Calculated properties

La4In2O (I4/mmm, no. 139), (100)-oriented surface, 4.9 Å film / HSE06 (remark: doubtful: it includes the strain energy of another functional's geometry) / surface energy 0.81 J/m²
Ti2AlO5 (Cmcm, no. 63), (001)-oriented surface, 19.3 Å film / SevenNet-0 (machine-learned potential) / surface energy 0.86 J/m²
Ca2CdAs2 (Cmc2_1, no. 36), (100)-oriented surface, 8.6 Å film / LDA (remark: doubtful: it includes the strain energy of another functional's geometry) / surface energy 1.05 J/m²
Cu2FeSnS4 (I-42m, no. 121), (100)-oriented surface, 13.5 Å film / HSE06 (remark: not the ground state; doubtful: it includes the strain energy of another functional's geometry) / surface energy 0.93 J/m²